First-principles data

ZnGa2SiAs4 [I-42m], +1% biaxial strain in the (100) plane by DFT-HSE06 -> c 11.26 Å, theoretical density 4.901 g/cm^3, average distance from each atom to its closest neighbor 2.412 Å, minimum first-shell distance around Si 2.376 Å, d_max from Si to its first coordination shell 2.376 Å, (100) out-of-plane strain -0.863 %
CaPd2SiAs [Fmm2] by DFT-r2SCAN -> c 10.19 Å, theoretical density 6.585 g/cm^3, average distance from each atom to its closest neighbor 2.540 Å, average nearest-neighbor distance around Si (CN = 5) 2.406 Å
AgHgAsO4 [I-4] by DFT-HSE06 (remark: doubtful: two programs disagree under PBEsol) -> c 9.890 Å
Cd3Hg2Se5 [I-4m2], [100] axis strained uniaxially by -1% by DFT-r2SCAN -> c 30.93 Å, theoretical density 6.479 g/cm^3, average distance from each atom to its closest neighbor 2.659 Å, minimum first-shell distance around Hg 2.672 Å, d_max from Hg to its first coordination shell 2.675 Å, average lateral strain 0.363 %
T′-La2CuO4 [I4/mmm], -1.5% biaxial strain in the (100) plane by DFT-r2SCAN -> c 12.43 Å, theoretical density 6.805 g/cm^3, average distance from each atom to its closest neighbor 2.197 Å, minimum first-shell distance around La 2.357 Å, d_max from La to its first coordination shell 2.370 Å, (100) out-of-plane strain 1.399 % [measured: unstrained La2CuO4 (Cmce): density 7.03 g/cm³ (single crystal, annealed in N2); unstrained La2CuO4 (K2NiF4 type, I4/mmm): a = 3.77, c = 13.25 Å]
InGaN2 [P-4m2], biaxially strained by -2% in the (100) plane by DFT-r2SCAN -> c 4.702 Å, theoretical density 6.747 g/cm^3, average distance from each atom to its closest neighbor 2.000 Å, minimum first-shell distance around In 2.124 Å, d_max from In to its first coordination shell 2.130 Å, (100) out-of-plane strain 1.473 %
Ca4AsSeSCl [I-4m2], [100] axis strained uniaxially by +1% by DFT-r2SCAN -> c 11.82 Å, theoretical density 3.123 g/cm^3, average distance from each atom to its closest neighbor 2.868 Å, minimum first-shell distance around Se 2.916 Å, d_max from Se to its first coordination shell 3.036 Å, average lateral strain -0.161 %